a-InZnO (In:Zn = 1:3), hydroxyl's O at interstitial H (charge -1; with two electrons trapped on metals) | HSE06 ΔSCF on r2SCAN geometries (remark: a learned potential made the glass; most sites may ionize in a larger cell; some sites include a lasting rearrangement of the glass; most sites are probably less stable than at charge +1) | scatter (1σ) of the core-level O 1s binding-energy shift (over 16 sites): 0.51 eV
a-InZnO (In:Zn = 1:2), hydroxyl's O at interstitial H (charge -1; with two electrons trapped on metals) | HSE06 ΔSCF on r2SCAN geometries (remark: a learned potential made the glass; most sites may ionize in a larger cell; some sites include a lasting rearrangement of the glass; most sites are probably less stable than at charge +1) | scatter (1σ) of the core-level O 1s binding-energy shift (over 8 sites): 0.59 eV